cubic Na3TaTe4 in #217 was studied in r2SCAN+rVV10, where its ρ equals 5.00 g/cc and its cohesive energy equals 3.46 eV/atom.